First-principles data

formula, system, method, remark, "O 1s binding energy (referenced to the vacuum level of the adsorbate-free surface, calibrated to one measured line) [eV]", O 1s chemical shift referenced to the substrate's own O 1s line [eV]
"dried amorphous SiO2 surface with strained, exposed Si and a free OH density of 1.4 nm⁻²", "surface O atom (bonded to H and Si; donating an H bond to O; 0.8 Å below the adsorbate-free surface's top heavy atom) beside reacted HCOOH (split into CHO2 (on Si) and H (on O)), surface coverage 0.69 nm⁻²", PBEsol ΔSCF on r²SCAN+rVV10 geometries, "its lab check passed, but had no case like this; one small patch, and a learned potential made the glass; the surface is metastable, as it has a lower form; other products may be lower", 538.04, -0.14